Task: estimate the r2SCAN result for a Re_Si center in 4H-carborundum (quasi-cubic Si site, spin moment 2 μB in charge state +1 and 1 μB in charge state 0) (remark: such values missed their lab check).
Answer: emission width at 0 K (electron capture at charge +1) 0.28 eV and emission width at 0 K (hole capture at charge 0) 0.30 eV

Task: estimate the HSE06 result for a Re_Hf center in monoclinic hafnium(IV) oxide (space group P21/c) (total spin moment of 2 μB in the -1 charge state and 3 μB in the -2 charge state) (remark: a lower electronic state was found; one charge is never the lowest (negative U); the spin is unsure; one vibration describes it poorly; the host also self-traps holes; such values missed their lab check).
Answer: emission width at 0 K (hole capture at charge -2) 0.42 eV